rev-vdW-DF2//r2SCAN+rVV10 run on bare Mo(110), reaction [O]* + Mo(CO)6 → [O]Mo(CO)5* + CO at a full inhibitor layer of CF3COOH (bound by CF3COOH → C2OF3* + O* + ½ H2; 3.9 per nm²), less one molecule per cell,, 1.54 nm² cell (remark: not checked against measurements) finished: reaction energy (from the separated reactants to the adsorbed products) = 0.27 eV, reaction energy (from the separated reactants to the separated products) = 0.80 eV
r2SCAN+rVV10//rev-vdW-DF2 run on CNCO(ads) → CN(ads) + CO(ads) on Ru(10-15) (remark: not checked against measurements) finished: reaction energy (each species adsorbed separately) = -1.76 eV
RPBE//rev-vdW-DF2 run on the reaction Rh(cyclo[CH2CH2CHCHCH2CHCHCH])* → Rh* + cyclo[CH2CH2CHCHCH2CHCHCH]* on Rh(111) (remark: this method puts whole depositions too far uphill) finished: reaction energy (each species adsorbed separately) = 1.02 eV
optB88-vdW//r2SCAN+rVV10 run on bare Cu(111) slab, reaction [C5H7O2]* + MoO2Cl2 → Cl* + [C5H7O2]MoO2Cl* at a full inhibitor layer of acetylacetone (enol) (bound by Hacac → C5H7O2* + ½ H2; 2.7 per nm²), 1.48 nm² cell (remark: not checked against measurements) finished: reaction energy (from the separated reactants to the adsorbed products) = -0.99 eV
HSE06-D3(BJ)//r2SCAN+rVV10 run on amorphous Al2O3 surface with an OH density of 7.2 nm⁻², reaction O-H* + WF6 → O-WF5* + HF at a full inhibitor layer of bis(dimethylamino)dimethylsilane (bound by SiMe2(NMe2)2 + H* → SiC4H12N* + C2H7N; 1.8 per nm²), less one molecule per cell,, 1.11 nm² cell (remark: not checked against measurements; one patch of a glass that a learned potential made; other bonds change too; the slab has a lower form) finished: reaction energy (from the separated reactants to the adsorbed products) = -1.91 eV, reaction energy (from the separated reactants to the separated products) = -1.23 eV
r2SCAN+rVV10 run on OH-terminated α-cristobalite SiO2(101), 4.9 single SiOH/nm², reaction O-H* + Zr(NEtMe)4 → O-Zr(NEtMe)3* + HNEtMe (first ligand exchange), 1.63 nm² cell (remark: not checked against measurements) finished: reaction energy (from the separated reactants to the separated products, at the best site found) = -2.07 eV
HSE06-D3(BJ)//r2SCAN+rVV10 with a ωB97M-V cluster correction run on Si(111) covered by 1 ML H (one per top Si atom), etch step (*Si)3SiCl + Cl2(g) → (*Si)2SiCl2 + *SiCl (Cl2 breaking the Si-Si back bond), 1.15 nm² cell (remark: not checked against measurements; a ligand bridges two atoms, which the equation doesn't show; other bonds change too) finished: reaction energy (from the separated reactants to the product) = -0.41 eV
optB88-vdW//rev-vdW-DF2 run on reaction Ru(C6H6)(chd)* → Ru(chd)* + C6H6* on Ru/Si-terminated CsCl-type RuSi(110), chd: 1,3-cyclohexadiene (remark: this method puts whole depositions too far uphill) finished: reaction energy (each species adsorbed separately) = -1.42 eV
RPBE//rev-vdW-DF2 run on CHC(O)O(ads) → CO2(ads) + CH(ads) on Ir(111) (remark: not checked against measurements) finished: reaction energy (each species adsorbed separately) = -1.05 eV
r2SCAN+rVV10//rev-vdW-DF2 run on the reaction Co(CO)4* → Co(CO)3* + CO* on Si-terminated CoSi2(111) precovered with 16.1 Si per nm², 1.12 nm² cell (remark: this method puts whole depositions too far uphill) finished: reaction energy (each species adsorbed separately) = 0.54 eV
RPBE//rev-vdW-DF2 run on SiCl3OCH(CH2N(CH3)2)(CH3)_ad → dmap_ad + SiCl3_ad at the (111) surface of NiSi2 (Si-terminated), dmap: 1-dimethylamino-2-propoxide (remark: not checked against measurements) finished: reaction energy (each species adsorbed separately) = -0.39 eV
r2SCAN+rVV10 run on amorphous Si3N4 with 4.3 NH2 and 4.3 NH per 100 Å² of surface, reaction N-[C3H7Cl2Si]* + MoO2Cl2 → N-MoOCl2(O[C3H7Cl2Si])* at a full inhibitor layer of trichloro(propyl)silane (bound by Si(nPr)Cl3 + H* → SiC3H7Cl2* + HCl; 2.6 per nm²), less one molecule per cell,, 1.16 nm² cell (remark: not checked against measurements; its edge-sharing tetrahedra may be unusually reactive; one patch of a glass that a learned potential made; the slab has a lower form) finished: reaction energy (from the separated reactants to the adsorbed products) = -0.52 eV